DFT results

Task: estimate the G0W0 from r²SCAN result for VBO4 in I-4.
Answer: N_v*K* (holes, G_0W_0) 2.8, m_h* (G0W0, lightest direction) 3.31 m_e, G0W0 hole effective mass along the heaviest direction 5.47 m_e, assured p-type complexity factor calculated with G0W0 2.4 and assured m*_DOS,h (G₀W₀) 5.48 m_e

Q: What does G0W0 from r²SCAN give for BiLa3O6 in R-3?
A: The N_v*K* (holes, G_0W_0) is 2.8, the m_h* (G0W0, lightest direction) is 1.75 m_e, the G0W0 hole effective mass along the heaviest direction is 3.46 m_e, the assured p-type complexity factor calculated with G0W0 is 2.8 and the assured m*_DOS,h (G₀W₀) is 4.45 m_e.

Q: What does G0W0 from r²SCAN give for Cd2Ge3O8 in P4332?
A: The N_v*K* (holes, G_0W_0) is 4.4, the m_h* (G0W0, lightest direction) is 4.77 m_e, the G0W0 hole effective mass along the heaviest direction is 4.77 m_e, the assured p-type complexity factor calculated with G0W0 is 1.6 and the assured m*_DOS,h (G₀W₀) is 7.79 m_e.

Q: What does G0W0 from r²SCAN give for Bi2GeO5 in Cmc21?
A: The N_v*K* (holes, G_0W_0) is 1.4, the m_h* (G0W0, lightest direction) is 0.93 m_e, the G0W0 hole effective mass along the heaviest direction is 5.39 m_e, the assured p-type complexity factor calculated with G0W0 is 1.4 and the assured m*_DOS,h (G₀W₀) is 2.54 m_e.

Q: What does G0W0 from r²SCAN give for Mg3O4Zn in Pm-3m?
A: The N_v*K* (holes, G_0W_0) is 19.3, the m_h* (G0W0, lightest direction) is 0.77 m_e, the G0W0 hole effective mass along the heaviest direction is 0.77 m_e, the assured p-type complexity factor calculated with G0W0 is 7.8 and the assured m*_DOS,h (G₀W₀) is 2.91 m_e.

Task: estimate the G0W0 from r²SCAN result for luzonite-type In3GaAs4 in P-43m.
Answer: N_v*K* (holes, G_0W_0) 1.8, m_h* (G0W0, lightest direction) 0.48 m_e, G0W0 hole effective mass along the heaviest direction 0.48 m_e, assured p-type complexity factor calculated with G0W0 1.8 and assured m*_DOS,h (G₀W₀) 0.72 m_e

Task: estimate the G0W0 from r²SCAN result for CdGaNO in Pca21.
Answer: N_v*K* (holes, G_0W_0) 2.0, m_h* (G0W0, lightest direction) 0.78 m_e, G0W0 hole effective mass along the heaviest direction 3.67 m_e, assured p-type complexity factor calculated with G0W0 2.0 and assured m*_DOS,h (G₀W₀) 1.89 m_e

Task: estimate the G0W0 from r²SCAN result for LiScO2 (lithium scandate) in I41/amd.
Answer: N_v*K* (holes, G_0W_0) 5.5, m_h* (G0W0, lightest direction) 1.41 m_e, G0W0 hole effective mass along the heaviest direction 2.68 m_e, assured p-type complexity factor calculated with G0W0 1.6 and assured m*_DOS,h (G₀W₀) 2.85 m_e

Task: estimate the G0W0 from r²SCAN result for In2P2Sr in P63/mmc.
Answer: N_v*K* (holes, G_0W_0) 1.9, m_h* (G0W0, lightest direction) 0.09 m_e, G0W0 hole effective mass along the heaviest direction 0.63 m_e, assured p-type complexity factor calculated with G0W0 1.9 and assured m*_DOS,h (G₀W₀) 0.31 m_e

Q: What does G0W0 from r²SCAN give for zinc-blende indium phosphide?
A: The N_v*K* (holes, G_0W_0) is 2.1, the m_h* (G0W0, lightest direction) is 0.54 m_e, the G0W0 hole effective mass along the heaviest direction is 0.54 m_e, the assured p-type complexity factor calculated with G0W0 is 2.1 and the assured m*_DOS,h (G₀W₀) is 0.89 m_e.

Task: estimate the G0W0 from r²SCAN result for chalcopyrite LiInSe2 in I-42d.
Answer: N_v*K* (holes, G_0W_0) 1.0, m_h* (G0W0, lightest direction) 0.83 m_e, G0W0 hole effective mass along the heaviest direction 0.93 m_e, assured p-type complexity factor calculated with G0W0 1.0 and assured m*_DOS,h (G₀W₀) 0.92 m_e

Q: What does G0W0 from r²SCAN give for LaLuO3 in Pnma?
A: The N_v*K* (holes, G_0W_0) is 3.1, the m_h* (G0W0, lightest direction) is 1.14 m_e, the G0W0 hole effective mass along the heaviest direction is 2.01 m_e, the assured p-type complexity factor calculated with G0W0 is 1.1 and the assured m*_DOS,h (G₀W₀) is 1.23 m_e.

Task: estimate the G0W0 from r²SCAN result for t-hafnium oxide.
Answer: N_v*K* (holes, G_0W_0) 6.2, m_h* (G0W0, lightest direction) 1.61 m_e, G0W0 hole effective mass along the heaviest direction 1.92 m_e, assured p-type complexity factor calculated with G0W0 3.2 and assured m*_DOS,h (G₀W₀) 2.94 m_e

Task: estimate the G0W0 from r²SCAN result for Cd2Mg2SeTe3 in C2.
Answer: N_v*K* (holes, G_0W_0) 1.1, m_h* (G0W0, lightest direction) 0.47 m_e, G0W0 hole effective mass along the heaviest direction 1.21 m_e, assured p-type complexity factor calculated with G0W0 1.1 and assured m*_DOS,h (G₀W₀) 0.73 m_e

Q: What does G0W0 from r²SCAN give for SrCaGe in Pnma?
A: The N_v*K* (holes, G_0W_0) is 4.0, the m_h* (G0W0, lightest direction) is 0.25 m_e, the G0W0 hole effective mass along the heaviest direction is 3.90 m_e, the assured p-type complexity factor calculated with G0W0 is 4.0 and the assured m*_DOS,h (G₀W₀) is 1.28 m_e.

Task: estimate the G0W0 from r²SCAN result for Ag2CdSnTe4 in I-42m.
Answer: N_v*K* (holes, G_0W_0) 0.7, m_h* (G0W0, lightest direction) 0.43 m_e, G0W0 hole effective mass along the heaviest direction 0.47 m_e, assured p-type complexity factor calculated with G0W0 0.7 and assured m*_DOS,h (G₀W₀) 0.36 m_e